We ran r2SCAN meta-GGA on a Ni-for-Pd substitution in InPdTi2 (space group P4/mmm, no. 123) (1 in every 8 substituted) and found that its cell length a is 3.975 Å, its lattice constant c is 4.264 Å, its average nearest-neighbor distance at the 12-coordinate dopant site is 2.844 Å and its relative variation of the volume per atom is -0.816 %.
When Pb3Mg2S4Se (space group R-3m, no. 166) is calculated with HSE06 hybrid DFT, the cell length a is 4.010 Å, the lattice constant c is 50.40 Å, the ρ is 6.229 g/cm^3, the mean nearest-neighbor separation is 2.808 Å and the shortest interatomic distance is 2.694 Å.
We ran r2SCAN meta-GGA on ordered Ta0.8Nb0.2W (space group P4/mmm, no. 123) and found that its cell length a is 3.226 Å, its lattice constant c is 16.13 Å, its ρ is 17.18 g/cm^3, its mean nearest-neighbor separation is 2.793 Å and its shortest interatomic distance is 2.792 Å.
We ran r2SCAN meta-GGA on Al2CO (aluminium monoxycarbide) (space group I-42d, no. 122) and found that its cell length a is 4.407 Å and its lattice constant c is 9.170 Å.
We ran HSE06 hybrid DFT on AlSc4YN6 (space group P3m1, no. 156) and found that its cell length a is 3.179 Å, its lattice constant c is 15.50 Å, its ρ is 4.648 g/cm^3, its mean nearest-neighbor separation is 2.228 Å and its average distance from Al to its 6 nearest neighbors is 2.149 Å.
When a Cs-for-K substitution (next to 3 As, 6 K and 1 P) in ZnK4AsP (space group R3m, no. 160) (1 in every 16 substituted) is calculated with r2SCAN meta-GGA, the cell length a is 5.707 Å, the lattice constant c is 26.78 Å, the average nearest-neighbor distance at the 10-coordinate dopant site is 3.784 Å and the relative variation of the volume per atom is 1.917 %.
We ran r2SCAN meta-GGA on a Be-for-Cu substitution in stannite copper cadmium tin selenide (space group I-42m, no. 121) (1 in every 10 substituted) and found that its cell length a is 5.844 Å, its lattice constant c is 11.49 Å, its average nearest-neighbor distance at the 4-coordinate dopant site is 2.285 Å and its relative variation of the volume per atom is -0.110 %.
We ran GGA-PBEsol on GaCaBa (space group P4/nmm, no. 129) and found that its cell length a is 5.102 Å, its lattice constant c is 8.036 Å, its ρ is 3.923 g/cm^3, its mean nearest-neighbor separation is 3.171 Å and its shortest interatomic distance is 3.115 Å.
When Zr substituting for Ca in CaCuIn2 (space group Cmcm) (1 in 8) is calculated with r2SCAN meta-GGA, the cell length a is 4.419 Å, the b lattice parameter is 10.68 Å, the lattice constant c is 7.342 Å, the average nearest-neighbor distance at the 13-coordinate dopant site is 3.247 Å and the relative variation of the volume per atom is -1.988 %.
We ran GGA-PBEsol on BiGd2O2 (space group Fmmm, no. 69) and found that its cell length a is 5.476 Å, its b lattice parameter is 5.477 Å, its lattice constant c is 13.48 Å, its ρ is 9.126 g/cm^3, its mean nearest-neighbor separation is 2.503 Å and its average distance from Gd to its 4 nearest neighbors is 2.245 Å.
We ran HSE06 hybrid DFT on ReK3C4N4O2 (space group P-1, no. 2) and found that its cell length a is 6.448 Å, its b lattice parameter is 7.008 Å and its lattice constant c is 7.517 Å.
When MnFe3Al4 (space group P4/mmm) is calculated with r2SCAN meta-GGA, the cell length a is 2.862 Å and the lattice constant c is 11.99 Å.